Calculated properties

α-Al2O3 (R-3c), Hf on Al's site next to a vacancy of Al, charge -2, atom: O with 3 Al at 1.75 to 1.84 Å, 2.1 Å from the defect by r²SCAN => ground-state q_Bader(O) -1.64 e, change in O Bader charge relative to the perfect crystal 0.03 e
Si on Ga's site with added H near the interface of Si3N4 on the polar faces of Al0.25Ga0.75N, 3.2 Å from interface 1 on the Al0.25Ga0.75N side, metal-face Al0.25Ga0.75N(0001) in contact with Si3N4 by HISS (remark: one site in one model; not checked against measurements) => hydrogen binding energy referenced to the isolated atom in the n-type limit (Fermi energy at the CBM of Al0.25Ga0.75N, positive if favorable) 1.41 eV
short-circuited TaN(111)/Hf0.5Zr0.5O2(001)/TaN(111) capacitor with a polar Pca2_1 film and Ta-terminated electrodes, thickness 8 cation planes, ordered alloy, NaCl-type TaN strained to the film, abrupt single-domain model, cubic fluorite as the polarization reference, top interface with 1/2 additional O per outermost cation, polarization down (away from the top) by r2SCAN+rVV10 (remark: the same calculation in HSE06 missed its lab check; an electrode reconstructed) => E_C − E_F at the interface that the polarisation points away from 0.71 eV, Φ_n (P pointing toward the interface) 1.79 eV, hole injection barrier at the electrode from which the polarization points away 3.92 eV, hole Schottky barrier height with polarization pointing toward the interface 2.84 eV
reaction of RuOF4 with HCOOH to form RuO(HCOO)F3 and HF in the gas phase by r2SCAN-D4//ωB97X-D3(BJ) (remark: the same calculation in ωB97M-V missed its lab check on transition metals' reaction enthalpies) => heat of reaction ΔH at 298 K -26.2 kJ mol⁻¹
antiferrodistortive strontium titanate, Co_Ti, M_tot = 3 μ_B at q = 0, M_tot = 4 μ_B at q = -1, metastable state at q = 0 by DD-r2SCAN (remark: depends on the cell's size; may include a distortion of the host itself; such values missed their lab check) => E_em^vert (e⁻ capture, initial q = 0) 1.65 eV, vertical absorption energy for exciting a valence band electron to the defect at charge 0 2.10 eV
β-gallium oxide (C2/m), C_O–Mg_Ga, charge 0, spin 1/2, on the O site with 3 Ga at a mean 1.91 Å and the Ga site with 6 O at a mean 2.00 Å, about C1 symmetry, nucleus: Ga with 6 O at 1.89 to 2.09 Å, 4.47 Å from the atom with the most spin by PBEsol on HSE06 geometries (remark: the isotropic part lacks core polarization) => A_iso(⁶⁹Ga) 28.8 MHz, anisotropic part (A∥ − a_iso)/2 of the ⁶⁹Ga hyperfine interaction 1.39 MHz
aqueous cleavage of the B-O bond of B(OH)2-OPO(OH)2 (a cluster model of borophosphosilicate glass) by H3PO4, 3 added explicit waters, c(etchant) = 1 mol/L, along the associative path by LC-ωPBE-D3(BJ)/SMD//B3LYP-D4 (remark: this method missed its lab check; a lower path may exist) => overall free-energy barrier ΔG‡ (25 °C, largest climb from the reactants or any earlier minimum) 26.0 kJ mol⁻¹, common logarithm of the transition-state theory (TST) rate per bond per second in 1 molar etchant at 25 °C 8.2
gaseous AlH2(NH2), name: amidodihydridoaluminium by binary-encounter-Bethe (BEB) theory on G0W0 levels//ωB97X-D3(BJ) (remark: not checked against measurements) => total ionisation cross section σ_ion for 100 eV electrons 6.38 Å², total ionisation cross section σ_ion for 200 eV electrons 4.86 Å², total ionisation cross section σ_ion for 500 eV electrons 2.76 Å², total ionisation cross section σ_ion for 1000 eV electrons 1.65 Å²
amorphous SiO2 with a surface fluorine density of 4.1 nm⁻², O atom (bonded to C and Si; one of 3 alike) of intact adsorbed (3-aminopropyl)triethoxysilane, at a coverage of 0.69/nm² by HSE06 ΔSCF on r2SCAN+rVV10 geometries (remark: its lab check passed, but had no case like this; one small patch, and a learned potential made the glass; the surface is metastable, as it has a lower form) => O 1s core-level binding energy (CLBE, from the surface's pre-adsorption vacuum level, aligned to one measured peak) 537.98 eV, binding energy offset of the oxygen 1s photoemission peak from the substrate's own peak -0.82 eV
a-In-Si-O (In:Si = 5:1) containing an H_i defect, site average by HSE06 (remark: a learned potential made the glass; not checked against measurements; the RPA puts such levels lower in energy) => thermodynamic transition level (+1/-1) below E_C (only the hydride considered at q = -1) -1.08 eV
amorphous In-Ga-O with In:Ga = 2:1, O atom (bonded to 1 In and 2 Ga; 3.47 Å from the defect) at interstitial H (charge -1; as H on metal; nearest metals In at 1.8 Å, Ga at 2.5 Å, Ga at 2.8 Å, Ga at 2.9 Å and Ga at 3.0 Å) by HSE06 on r2SCAN geometries (remark: such values missed their lab check; a learned potential made the glass; usually not the lowest form at this charge; includes a lasting rearrangement of the glass) => nuclear quadrupole coupling constant C_Q of ¹⁷O 6.08 MHz
polar orthorhombic (Pca21) ZrO2 with V on 3.12% of the cation sites and N on 1.56% of the anion sites, stress-free, one quasi-random Zr31VO63N cell, single domain, axis 1 the long one and 3 along the polarization as counted from fluorite by r2SCAN+rVV10 (remark: functionals disagree widely) => e33 (clamped-ion) 0.67 C m⁻², internal-strain contribution to the piezoelectric constant e33 -2.41 C m⁻²
bare Al(111), reaction F* + SiF3* → SiF4 (ligand's removal by a reducing agent's fragment; following SiF4 → SiF3* + F*; the grafted Si is bonded to one Al of the surface), 1.10 nm² cell by r2SCAN+rVV10 (remark: not checked against measurements; other bonds change too; the reference surface isn't in its lowest form) => reaction energy with products at infinite separation 0.08 eV, reaction energy to the adsorbed products, before desorption 0.00 eV, energy needed to release the adsorbed product into the gas phase 0.08 eV
OH-terminated amorphous HfO2 (6.7 OH nm⁻²), surface O atom (bonded to Hf, and to Al of the adsorbate; 1.3 Å below the adsorbate-free surface's top heavy atom) beside the adsorbed product of the step O-H* + AlCl3 → O-AlCl2* + HCl, at a coverage of 0.84/nm² by HSE06 ΔSCF on r2SCAN+rVV10 geometries (remark: its lab check passed, but had no case like this; one small patch, and a learned potential made the glass; the product may have lower forms) => O 1s core-level binding energy (CLBE, from the surface's pre-adsorption vacuum level, aligned to one measured peak) 534.11 eV, binding energy offset of the oxygen 1s photoemission peak from the substrate's own peak -0.24 eV
reaction Hf(CH3)(Cp)* → Hf(CH3)* + (Cp)* on Hf/N-terminated HfN(100) by optB88-vdW//rev-vdW-DF2 (remark: the same calculation in rev-vdW-DF2 missed its lab check; DFT didn't follow the whole path) => reaction barrier measured from the adsorbed reactant 1.47 eV
the reaction CH3N(C)CHCH(O)N(CH3)CH3* → CH3N(C)CHCH(O)N(CH2)CH3* + H* on Co(0001) by rev-vdW-DF2 => d_TS(C-H), breaking bond 1.54 Å, magnitude of the TS imaginary frequency with the slab atoms held fixed 998 cm^-1, net atomic Bader charges summed over the adsorbate in the transition state -1.29 e, ZPE correction to the forward barrier -0.18 eV
amorphous In-Ga-Zn oxide (In:Ga:Zn = 2:3:1), Zn atom (bonded to 5 O; to 4 O without the defect; 2.40 Å from the defect) at interstitial H (charge -1; as a hydroxyl; nearest metals Zn at 2.4 Å, In at 2.5 Å, In at 2.5 Å, Ga at 2.7 Å and Ga at 2.7 Å) by LAK on r2SCAN geometries (remark: such values missed their lab check; a learned potential made the glass; metals trap two of the electrons, and in HSE06 such forms are almost never as stable as charge +1) => ⁶⁷Zn quadrupolar coupling constant C_Q 16.5 MHz
In-Ga-Zn oxide (amorphous, 2:1:3 metal atomic ratio), Zn atom (with a share of the trapped electrons; neighbours O at 1.95, 2.02 and 2.03 Å; nearest metal Ga at 2.53 Å; 1.72 Å from the defect) at an O vacancy (charge 0; the missing O was bonded to 1 Ga and 3 Zn; nearest metals Ga at 1.6 Å, Zn at 1.7 Å, Zn at 1.9 Å, Zn at 2.4 Å and Zn at 3.4 Å) by r²SCAN (remark: not checked against measurements; a learned potential made the glass; with the core hole its sign may differ) => ΔE_B(Zn 1s, initial state) with respect to the pristine-film Zn average 0.69 eV, Zn 1s binding energy shift in the initial-state approximation, relative to the same atom without the defect 1.03 eV
fourth transition state in the aqueous cleavage of the Si-Si bond of SiHF2-SiH3 (a cluster model of silicon) by NH2O⁻, 3 further explicit waters, etchant at 1 mol/L, associative path; at this point: Si-Si breaks by B3LYP-D4/C-PCM => internuclear distance of the scissile Si–Si bond to the leaving group 2.933 Å, unsigned wavenumber of the imaginary mode 131 cm^-1
Mg3CdTe4 (P-43m), Bi on Cd's site, an ordered alloy by HSE06 => E_ZPL (hole capture, initial charge 0) 1.84 eV, structural relaxation energy after a defect of charge 0 captures a hole 0.85 eV, mean phonon energy of the q → q + 1 hole-capture transition with q = 0 13 meV, Huang–Rhys factor S (lower bound, hole capture, q = 0) 65.8, classical hole capture barrier (q = 0) 0.29 eV, PL band maximum ħω_max for radiative capture of a VBM hole in charge state 0 0.99 eV
HfSiO4 (hafnium silicate) (I4_1/amd), B_Si–V_O, charge +1, atom: B with 3 O at 1.38 to 1.39 Å, part of the defect by r2SCAN ΔSCF (remark: such values missed their lab check, which had only other elements) => B 1s XPS chemical shift vs. B on the Si site (q = -1) 0.63 eV, initial-state contribution to the B 1s core-level shift relative to substitutional B on the Si site in charge state -1 0.45 eV, final-state component of the B 1s CLS (vs. B_Si with q = -1) 0.18 eV
amorphous In-Zn-O with In:Zn = 1:1, O atom (bonded to 2 In and 1 Zn; 3.61 Å from the defect) at interstitial H (charge +1; as a hydroxyl; nearest metals In at 2.4 Å, Zn at 2.4 Å, In at 2.7 Å, Zn at 2.7 Å and In at 2.7 Å) by LAK on r2SCAN geometries (remark: such values missed their lab check; a learned potential made the glass) => nuclear quadrupole coupling constant C_Q of ¹⁷O 4.08 MHz
wurtzite aluminum nitride, Zr_Al–V_N, charge +1, spin 1/2, about Cs symmetry, nucleus: Al with 4 N at 1.89 to 1.90 Å, 3.19 Å from the atom with the most spin by PBEsol on HSE06 geometries => ²⁷Al nuclear quadrupole coupling constant (NQCC) 1.15 MHz, atomic spin population (Voronoi partitioning) 0.033 electrons
H2 adsorbed on Ir(211) precovered with 9.1 O per nm², 1.09 nm² cell by RPBE//rev-vdW-DF2 (remark: the same calculation in rev-vdW-DF2 missed its lab check on clean surfaces; a pose with a barely broken bond is lower; an adsorbed state may be short-lived; the layer has a lower arrangement that the search missed; the search may have missed a lower arrangement of the layer) => adsorption energy E_ads (negative = bound) 0.02 eV